DFT results

ωB97X-D3(BJ) run on the transition state of the gas-phase protolysis Al(CH3)3 + HN(CH3)2 → Al(N(CH3)2)(CH3)2 + CH4, singlet path finished: imaginary-mode wavenumber (magnitude) = 1488 cm-1, r_Al–H (extra reactant–reactant bond) = 1.80 Å, MBO of the extra Al–H bond between the two reactants = 0.18, net Hirshfeld charge on the first reactant moiety = -0.03 e
HSE06 run on V_N near the Al2O3/Al0.25Ga0.75N(0001) interface, Al2O3/Al0.25Ga0.75N(0001) (Ga face) interface 1, site in the Al0.25Ga0.75N 4.0 Å from the interface, 2 Al + 2 Ga neighbours (remark: one site in one model; this method missed its lab check) finished: a_iso (69Ga, atom with the most spin, q = +2) = 107.4 MHz
HSE06 on r2SCAN+rVV10 geometries run on F impurity replacing O at the 180° DW on (010) in the polar o-phase (Pca2_1) of Hf0.5Zr0.5O2, wall: locally Pbca with tetragonal pattern reversed and polar layers in register, cation order: alternating planes along c, charge: +1, defect position: (0.25, 0.75, 0.25) in nonpolar parent cell, site: O (CN 3), wall area per defect: 53 Å², wall motion: O crosses cation plane (remark: not checked against measurements; uncorrected for its images' field, which can attract the wall) finished: domain-wall step barrier through the defect, easier direction = 0.877 eV, domain-wall step barrier through the defect, harder direction = 0.953 eV, overall activation energy for the domain wall to cross the defect, easier direction = 0.966 eV, largest overall uphill energy for the domain wall to get past the defect, harder of the two directions = 0.968 eV
optB88-vdW//rev-vdW-DF2 run on SiCl2I on the Si-terminated (111) surface of NiSi2 (remark: the same calculation in rev-vdW-DF2 missed its lab check) finished: reaction energy of formation from gaseous HCl, SiH4, HI and H2 = -3.47 eV
ωB97X-D3(BJ) run on gaseous HfBr(NMe2)3, name: bromotris(dimethylamido)hafnium finished: Hirshfeld atomic charge of Hf = 0.63 e, Hirshfeld atomic charge of Br = -0.27 e, charge per NMe2 ligand (Hirshfeld) = -0.12 e
HSE06 run on wurtzite AlN with Mg on 8.33% of the cation sites and O on 8.33% of the anion sites, no applied stress, one SQS realization with cell contents Al44Mg4N44O4, uniformly poled (one domain) (remark: not checked against measurements) finished: piezoelectric modulus e33 = 1.61 C m⁻², piezoelectric modulus e31 = -0.63 C m⁻², piezoelectric modulus e15 = -0.33 C m⁻², piezoelectric modulus e31,f of a laterally clamped film = -1.14 C m⁻²
r2SCAN run on O vacancy in W(110)/m-HfO2(010)/W(110) with Δn_O = +5.6 nm⁻², within the monoclinic HfO2 layer, d = 9.0 Å from the electrode's outermost plane, interface 1, 3 Hf neighbours, 9.4×10¹³ cm^-2 (remark: one site in one model; another charge is nearly as low) finished: stable charge state for E_F at the electrode Fermi level = 0.00 e, defect-to-electrode electron transfer (Bader charge analysis) = 0.01, shortest Hf···Hf distance across the vacancy site = 3.28 Å
r2SCAN run on low-density amorphous InGaZnO4 (5.24 g/cm³), Zn atom (bonded to 4 O; 3.64 Å from the defect) at interstitial H (charge +1; as a hydroxyl; nearest metals In at 2.6 Å, In at 2.7 Å, In at 2.7 Å, Zn at 2.7 Å and Zn at 3.6 Å) (remark: not checked against measurements; a learned potential made the glass; without the cell's charged background, about 0.2 eV higher per unit of positive charge; with the core hole its sign may differ) finished: initial-state Zn 1s binding energy relative to the average for zinc in the defect-free film = 0.58 eV, change in the atom's initial-state Zn 1s binding energy on introducing the defect = 0.07 eV
DD-PBE0 on HSE06 geometries run on beta-Si3N4 in P63/m, vacancy of N next to interstitial H, charge +1, spin 1/2, on the N site with 3 Si at a mean 1.73 Å, about Cs symmetry, nucleus: Si with 3 N at 1.71 to 1.73 Å, with the most spin (remark: this charge is never the stable one) finished: net spin within the atom's Voronoi cell = 0.211 electrons
r2SCAN run on amorphous In-Ga-Zn oxide (In:Ga:Zn = 4:2:3), O atom (bonded to 1 In, 1 Ga and 2 Zn; 2.94 Å from the defect) at an O vacancy holding one H (charge +1; as H on metal; the missing O was bonded to 3 In; nearest metals In at 2.0 Å, In at 2.2 Å, In at 2.2 Å, Ga at 3.0 Å and Zn at 3.1 Å) (remark: not checked against measurements; a learned potential made the glass; without the cell's charged background, about 0.2 eV higher per unit of positive charge; with the core hole its sign may differ) finished: initial-state O 1s binding energy relative to the average for oxygen in the defect-free film = -0.12 eV, change in the atom's initial-state O 1s binding energy on introducing the defect = 0.18 eV
rev-vdW-DF2 run on reaction 12 TiAl(s) + AlH(CH3)2(g) → 13/2 TiAl2(s) + 7/2 TiH2(s) + 2 TiC(s) (remark: this method missed its lab check, putting depositions too far uphill) finished: reaction energy (electronic) = -7.68 eV, free energy change of the reaction at 200 °C, 1 bar of each gas = -6.31 eV, free energy change of the reaction at 300 °C, 1 bar of each gas = -5.96 eV, free energy change of the reaction at 400 °C, 1 bar of each gas = -5.62 eV
B3LYP-D4/C-PCM run on first transition state in the aqueous cleavage of the Si-Si bond of SiH2(OH)-SiH(SiH3)2 (a cluster model of silicon) by OH⁻, 3 further explicit waters, etchant at 1 mol/L, direct path with no adduct; at this point: Si-O forms, Si-Si breaks and H transfer finished: Si–Si(leaving group) distance = 2.422 Å, abs(ν_imag) = 311 cm-1, length of the partially formed Si-O bond = 2.209 Å, angle of the bond being formed to the leaving-group bond = 172 deg
ωB97M-V/SMD//B3LYP-D4 run on oxidation by aqueous H2O2 of the Si–Si bond in silicon modeled as a Si(SiH3)2(OH)–SiH3 cluster, stepwise oxidative pathway, 1 M etchant, 3 added explicit waters (remark: this method missed its lab check; the change with temperature is unreliable) finished: Gibbs energy of activation at 80 °C taken as the largest increase from the reactants or any preceding minimum = 115.1 kJ mol⁻¹, per-bond log10 TST rate (rate in s⁻¹) for 1 M etchant at T = 80 °C = -4.2
r2SCAN ΔSCF on r2SCAN+rVV10 geometries run on bare monoclinic ZrO2(-111), F atom (in F5W; bonded to W; 2.6 Å above the adsorbate-free surface's top heavy atom; one of 2 alike) of reacted WF6 (split into F5W (on O and Zr) and F (on Zr)), coverage 0.75 per nm² (remark: its lab check passed, but had no case like this; other products may be lower) finished: E_B(F 1s) (adsorbate-free surface E_vac = 0, calibrated to one experimental line) = 689.72 eV
r2SCAN+rVV10 run on a shorted capacitor of tetragonal (P4mm) BaTiO3 (001) between RuO2-ended SrRuO3(001) electrodes, 17 cation planes thick, ending in BaO, cubic perovskite SrRuO3 strained to fit the film, abrupt single-domain model, with La in place of all the outermost cations at its top interface, polarized away from the top interface, reached by spontaneous reversal from the opposite polarity, at the interface that the polarization points away from (remark: not checked against measurements) finished: N_contacts/A for La(film)–Ru(electrode) = 25.4 per nm², shortest contact distance between film La and electrode Ru atoms = 3.39 Å, mean interfacial bond length between film La and electrode Ru = 3.39 Å, N_contacts/A for La(film)–Sr(electrode) = 6.4 per nm², shortest contact distance between film La and electrode Sr atoms = 3.97 Å, mean interfacial bond length between film La and electrode Sr = 3.97 Å
r2SCAN run on N-substituted o-HfO2 (Pca2₁, polar) with N on 3.12% of anion sites and compensating vacancies on 1.56% of O sites, (111) film, ε_biaxial = -2%, Hf32O61N2 per cell, monodomain, long axis ∥ x_1, P (vs. fluorite) along +x_3 (remark: not checked against measurements) finished: piezoelectric modulus e33 = -1.22 C m⁻², piezoelectric modulus e31 = -1.18 C m⁻², piezoelectric modulus e32 = -1.34 C m⁻², piezoelectric modulus e15 = -0.11 C m⁻², piezoelectric modulus e24 = 0.68 C m⁻²
CCSD(T)//ωB97X-D3(BJ) run on gas-phase dissociative electron attachment e⁻ + MoCl(OEt) → Mo(OEt)⁻ + Cl (remark: not checked against measurements) finished: thermodynamic threshold energy at 0 K = 3.53 eV
ωB97M-V/SMD//B3LYP-D4 with 12 explicit outer waters and a learned potential's vibrations run on aqueous conversion of [Sn(C2H3N3)(H2O)3]²⁺ (seesaw, singlet, ligand bound by 1 ring N, protonated at ring N) to [Sn(C2H3N3)(H2O)4]²⁺ (square pyramidal, singlet, ligand bound by 1 ring N, protonated at ring N), balanced by liquid water; ligand, in any protonation state: 1,2,4-triazole (remark: not checked against measurements; unsure by about 10 kJ/mol) finished: ΔG° at 25 °C = 17.0 kJ mol⁻¹
harmonic transition-state theory on r2SCAN+rVV10//rev-vdW-DF2 run on bond-breaking step that turns adsorbed SiH2N(CH3)2 into adsorbed SiHN(CH3)2 plus hydrogen adatom on Ni/Si-terminated NiSi(111) (remark: the same calculation in rev-vdW-DF2 missed its lab check on barriers; the surface itself rearranges) finished: lg(k_fwd/s⁻¹) at 200 °C = 7.4, lg(k_fwd/s⁻¹) at 300 °C = 8.3, lg(k_fwd/s⁻¹) at 400 °C = 8.9, log10 k_b (s⁻¹ per site, unit coverages) at 300 °C = 2.7
r2SCAN+rVV10 run on NH3 adsorbed on bare Nb(110), coverage 0.81 per nm², intact finished: adsorption-induced deformation energy of the surface = 0.18 eV, molecular deformation energy on adsorption = 0.01 eV, E_int between the deformed adsorbate and surface = -1.30 eV, change in nonlocal dispersion energy on adsorption = -0.15 eV, change in zero-point vibrational energy on adsorption = 0.08 eV, highest harmonic vibrational frequency of the adsorbate = 3537 cm-1
HSE06 on r2SCAN geometries run on amorphous Ga-Zn-O with Ga:Zn = 1:5, Zn atom (bonded to 4 O; 2.39 Å from the defect) at interstitial H (charge -1; as a hydroxyl; nearest metals Zn at 2.4 Å, Zn at 2.4 Å, Zn at 2.6 Å, Zn at 2.6 Å and Zn at 2.7 Å) (remark: such values missed their lab check; a learned potential made the glass; metals trap two of the electrons, and in HSE06 such forms are almost never as stable as charge +1; includes a lasting rearrangement of the glass) finished: zinc-67 quadrupolar coupling C_Q = -15.0 MHz
PBE0-D3(BJ) on r2SCAN+rVV10 geometries run on amorphous SiO2, reaction Si-O + NH3 → Si-NH2 + H-O of one molecule with one Si-O bond, at one 1.65 Å bond picked for a low transition state and for a low product, with the attacked Si bonded to 4 O, and the leaving O to 2 Si at an angle of 157° to the bond (remark: a learned potential made the glass) finished: computed supercell bandgap at the Γ point prior to insertion of the molecule = 8.25 eV, computed cell bandgap at the Γ point with the molecule adjacent, prior to reaction = 7.78 eV, computed zone-center band gap of the transition-state supercell = 7.00 eV, computed Γ-point band gap of the product supercell = 7.37 eV
r2SCAN run on amorphous 3:1:1 indium-gallium-zinc oxide, In atom (neighbours O at 2.04, 2.06 and 2.12 Å; H at 2.29 Å; nearest metal In at 3.23 Å; 2.07 Å from the defect) with the most spin in its sphere at an O vacancy holding one H (charge 0; as H on metal; the missing O was bonded to 4 In; nearest metals In at 2.1 Å, In at 2.1 Å, In at 2.6 Å, In at 2.6 Å and In at 2.9 Å) (remark: not checked against measurements; a learned potential made the glass; it may ionize in a larger cell; this method's Ga and In couplings were 30 to 70% too small in two measured radicals; the isotropic part lacks core polarization; this form is never the stable one in HSE06) finished: ¹¹⁵In Fermi contact hyperfine coupling = 4222 MHz, ¹¹⁵In A-tensor principal value (smallest by absolute value) = 4130 MHz, ¹¹⁵In A-tensor principal value (middle by absolute value) = 4132 MHz, ¹¹⁵In hyperfine coupling tensor principal component (largest in magnitude) = 4402 MHz
PBE0-D3(BJ) run on gaseous MoO(OMe)4 finished: dipole moment μ = 3.31 D, HOMO energy level = -7.96 eV, computed E_gap (HOMO-LUMO) = 5.30 eV, E_ZPE = 450.8 kJ mol⁻¹, standard entropy S° at 298 K = 503 J/(mol K), calculated harmonic wavenumber of the strongest IR absorption band = 1119 cm-1
LDA run on MgO with the sodium chloride structure, (111)-oriented film under -1% biaxial strain, space group R-3m, pseudocubic axes with a ≤ b ≤ c, single domain, 0 K, constant strain (remark: not checked against measurements; r2SCAN+rVV10 misses the rise in permittivity seen in real (Be,Mg)O films) finished: average total (electronic + ionic) dielectric constant = 9.00, total (electronic + ionic) out-of-plane dielectric constant = 9.02, a-axis static dielectric constant = 9.00, static dielectric constant along b = 9.00, zero-frequency relative permittivity for E ∥ c = 9.00
HSE06 ΔSCF on r2SCAN+rVV10 geometries run on p(2×2) asymmetric-dimer reconstruction of clean Si(100), C atom (bonded to 3 H and N) of intact adsorbed MeNH2, adsorbate coverage of 0.85 per nm² (remark: not checked against measurements) finished: core-level C 1s binding-energy shift (relative to C bonded to 3 H and N in gaseous MeNH2) = 0.11 eV
r2SCAN+rVV10 on rescaled rev-vdW-DF2 geometries run on In replacing one Si atom at a depth of 3.1 Å in Ni-terminated δ-Ni2Si(100), b < a < c setting (remark: the same calculation in rev-vdW-DF2 missed its lab check on pure metals; the clean slab may be magnetic) finished: substitution energy of In for Si (In referenced to gas-phase InH3 minus 3/2 H2, Si to solid Si) = 0.10 eV
HSE06 on r2SCAN geometries run on amorphous 1:3:6 indium-gallium-zinc oxide, Zn atom (neighbours O at 1.83, 1.85 and 1.91 Å; nearest metal Zn at 3.07 Å; 2.56 Å from the defect) at an O vacancy (charge +2; the missing O was bonded to 1 Ga and 3 Zn; nearest metals Zn at 2.2 Å, Ga at 2.5 Å, Zn at 2.6 Å, Zn at 2.7 Å and Zn at 3.4 Å) (remark: such values missed their lab check; a learned potential made the glass) finished: zinc-67 quadrupolar coupling C_Q = 58.4 MHz, electric field gradient asymmetry parameter = 0.41
scalar-relativistic r2SCAN run on isolated Y⁰–Nb⁰ atom pair, pair energy minus the sum of the isolated-atom energies, lowest state found (remark: not checked against measurements; the basis may hold a barely bound electron too tightly) finished: interaction energy at a separation of 0.35 Å = 6590.3 eV
PBE0-D3(BJ) run on the gas-phase reaction PH2(NHtBu) → PH + tBuNH2 (remark: not checked against measurements) finished: reaction enthalpy at 298 K = 202.6 kJ mol⁻¹, reaction entropy at 298 K and 1 bar = 150 J/(mol K)
ωB97X-D3(BJ) run on gaseous MoCpH(CO)⁻, doublet, anion of: carbonyl(cyclopentadienyl)hydridomolybdenum (remark: a ground state's spin is unsure) finished: minimum Mo–C distance between central atom and ligand = 1.892 Å, longest center-to-ligand Mo–C distance = 2.404 Å, Mo(center)–H(ligand) distance = 1.834 Å, ∠C–Mo–Cp = 120 deg, C–Mo–H interatomic angle = 105 deg, Cg–Mo–H angle (Cg = Cp ring centroid) = 134 deg
ωB97X-D3(BJ) run on gaseous Se(OH)⁻, singlet, anion of: hydroxoselenium finished: Se–O distance = 1.898 Å